Simulation summary

At the PBEsol level, the (10-10) surface of BaIrRh2In4 [R-3m] (5.2 Å film) shows a density of states within about 0.2 eV of the Fermi level of 0.500 states/eV per atom.
According to PBEsol, HfNbRh6 [P4/mmm] has a density of states within about 0.4 eV of the Fermi level of 0.747 states/eV per atom and an energy of mixing from NbRh3 and HfRh3 in the Pm-3m structure of -10.81 meV/atom.
According to HSE06, the (10-10) CaScSe2 surface [R-3m] (6.8 Å slab) has a density of states within about 0.2 eV of the Fermi level of 0.431 states/eV per atom.
According to PBEsol, the Re_W defect in HfWSi [Pnma] (1 out of 8) has a substitution energy of 0.06 eV.